Compound  Space group  Case  Theory  Result
MgTaAu₂  I4/mmm, no. 139  same cell size and shape as MgTaIr₂  HISS  average DOS within approximately ±0.2 eV of the Fermi level 0.347 states/eV per atom; average vF 7.075 10⁵ m/s
ZrTaW2Ge2  P4mm  -  LAK  average DOS within approximately ±0.2 eV of the Fermi level 0.632 states/eV per atom
RhCo₅  P4/mmm, no. 123  same cell size and shape as RhCu₅  AM05  average DOS within approximately ±0.2 eV of the Fermi level 1.338 states/eV per atom; near-EF spin polarization -59.55 %; largest on-site spin moment 1.762 Bohr magnetons
ReB2-type ruthenium diboride  P6₃/mmc, no. 194  -  mBEEF  average DOS within approximately ±0.2 eV of the Fermi level 0.395 states/eV per atom